Calculated properties

The band of the O-H stretch of hydrogen-bonded OH bonded to Si (the highest in wavenumber of 4 such; one mode per cell) at the reacting site before the step Si-O-H* + HfCl4 → Si-O-HfCl3* + HCl (earlier: SiCl4 binds at O-H and loses Cl as HCl, then H2O replaces the grafted group's Cl with OH, releasing HCl (three times)) on α-cristobalite SiO$_2$(101) with a single-silanol density of 4.9 nm⁻² (1.6 nm² cell) was studied in rev-vdW-DF2 (remark: such values missed their lab check in r2SCAN+rVV10), where its harmonic vibrational frequency equals 3505 1/cm.